When Hf2ZrC3 [I4/mmm] is calculated with DFT (PBEsol), the electronic density of states near the Fermi level (within about 0.2 eV) is 0.134 states/eV per atom, the Hill shear modulus is 184.2 GPa, the Hill-averaged Young's modulus is 443.1 GPa, the elastic stiffness constant C11 is 486.8 GPa, the elastic stiffness constant C12 is 151.0 GPa and the elastic stiffness constant C13 is 107.1 GPa.